Within r2SCAN+rVV10, an AbC CaB-derived PtSSe/PtS2 bilayer with the upper PtSSe layer translated by 5/12 of the long diagonal, Se-Pt-S from the bottom (stacking written bottom to top (capitals = anions), both layers on one strained lattice, AbC AbC at 1/3) (remark: not checked against measurements) is found to have an interlayer sliding energy measured from the AbC AbC registry of 14.08 meV per unit cell, a van der Waals gap (distance between facing atomic planes) of 3.062 Å and a ΔV (top vacuum − bottom vacuum) of -567.6 mV. a bilayer of SnSSe (Se-Sn-S from the bottom) on SnS2 with its upper layer shifted 5/12 of the cell's long diagonal from AbC CaB stacking (sites lettered from the bottom, anions in capitals, strained to a common lattice, AbC AbC is at 1/3) was studied in r2SCAN+rVV10 (remark: not checked against measurements), where its interlayer sliding energy measured from the AbC AbC registry equals 9.92 meV per unit cell, its van der Waals gap (distance between facing atomic planes) equals 3.200 Å and its ΔV (top vacuum − bottom vacuum) equals -251.4 mV. Within optB86b-vdW, a bilayer of HfSSe (S-Hf-Se from the bottom) in AbC BcA stacking (sites lettered from the bottom, anions in capitals) (remark: not checked against measurements; sensitive to the choice of valence shells) is found to have an interlayer sliding energy measured from the AbC AbC registry of 26.41 meV per unit cell and a van der Waals gap (distance between facing atomic planes) of 3.147 Å. Within r2SCAN+rVV10, a bilayer of HfSSe (Se-Hf-S from the bottom) on HfS2 with its upper layer shifted 5/12 of the cell's long diagonal from AbC CaB stacking (sites lettered from the bottom, anions in capitals, strained to a common lattice, AbC AbC is at 1/3) (remark: not checked against measurements) is found to have an interlayer sliding energy measured from the AbC AbC registry of 11.11 meV per unit cell, a van der Waals gap (distance between facing atomic planes) of 3.152 Å and a ΔV (top vacuum − bottom vacuum) of 30.3 mV. Within rev-vdW-DF2, a vertically stacked bilayer of SnSSe over SnSe2 (SnSSe ordered S-Sn-Se from below) in AbC BcA stacking (stacking sequence read from the bottom up, capital letters denote anions, lattice-matched by strain) (remark: not checked against measurements; sensitive to the choice of valence shells) is found to have an interlayer sliding energy measured from the AbC AbC registry of 33.18 meV per unit cell and a van der Waals gap (distance between facing atomic planes) of 3.063 Å. Within rev-vdW-DF2, MgCl2 stacked parallel on HfS2 at the halfway registry between AbC AbC and AbC BcA (stacking sequence read from the bottom up, capital letters denote anions, lattice-matched by strain) (remark: not checked against measurements) is found to have an interlayer sliding energy measured from the AbC AbC registry of 14.85 meV per unit cell, a van der Waals gap (distance between facing atomic planes) of 3.177 Å and a ΔV (top vacuum − bottom vacuum) of 89.1 mV. Within r2SCAN+rVV10, a bilayer of BiTeCl (Te-Bi-Cl from the bottom) in AbC CaB stacking (anion positions in capital letters, lowest atomic plane first) (remark: not checked against measurements) is found to have an interlayer sliding energy measured from the AbC AbC registry of 85.52 meV per unit cell, a van der Waals gap (distance between facing atomic planes) of 3.884 Å and a ΔV (top vacuum − bottom vacuum) of -1965.0 mV. ZrSSe (S-Zr-Se upward) on SnSe2, AbC CaB stacked heterobilayer (stacking sequence read from the bottom up, capital letters denote anions, lattice-matched by strain) was studied in r2SCAN+rVV10 (remark: not checked against measurements), where its interlayer sliding energy measured from the AbC AbC registry equals 73.92 meV per unit cell, its van der Waals gap (distance between facing atomic planes) equals 3.687 Å and its ΔV (top vacuum − bottom vacuum) equals -182.6 mV. a parallel bilayer of GeI2 midway between AbC AbC and AbC BcA stacking (anion positions in capital letters, lowest atomic plane first) was studied in HSE06-D3(BJ) on r2SCAN+rVV10 geometries (remark: not checked against measurements; sensitive to the layer spacing, which this method didn't relax), where its interlayer sliding energy measured from the AbC AbC registry equals 25.52 meV per unit cell. a parallel bilayer of MgCl2 on ZrS2 with its upper layer shifted 1/6 of the cell's long diagonal from AbC CaB stacking (stacking written bottom to top (capitals = anions), both layers on one strained lattice, AbC AbC at 1/3) was studied in r2SCAN+rVV10 (remark: not checked against measurements), where its interlayer sliding energy measured from the AbC AbC registry equals 36.16 meV per unit cell, its van der Waals gap (distance between facing atomic planes) equals 3.421 Å and its ΔV (top vacuum − bottom vacuum) equals 93.5 mV. a parallel bilayer of CdI2-type ZnBr2 on SnS2 midway between AbC AbC and AbC BcA stacking (sites lettered from the bottom, anions in capitals, strained to a common lattice) was studied in HSE06-D3(BJ) on r2SCAN+rVV10 geometries (remark: not checked against measurements; sensitive to the layer spacing, which this method didn't relax), where its interlayer sliding energy measured from the AbC AbC registry equals 19.36 meV per unit cell. Within rev-vdW-DF2, bilayer ZnBr2 in the CdI2 structure, parallel, AbC BcA stacked (anion positions in capital letters, lowest atomic plane first) (remark: not checked against measurements; sensitive to the choice of valence shells) is found to have an interlayer sliding energy measured from the AbC AbC registry of 2.56 meV per unit cell and a van der Waals gap (distance between facing atomic planes) of 3.267 Å.